Si3Ge (P-4m2) with Cd on 6.25% of the Ge sites (7.5×10²⁰ cm⁻³), ordered alloy, periodic array of neutral dopants, at the undoped r2SCAN lattice, site symmetry -42m
functional: r²SCAN
remark: not checked against measurements
average distance from Cd to its nearest neighbors: 2.516 Å
Cd displacement from the substitutional site: 0.00 Å
avg. NN bond length of the replaced host atom (undoped): 2.396 Å